Mn2VO6 (P1) by r²SCAN+U -> volume per atom 9.8 Å³/atom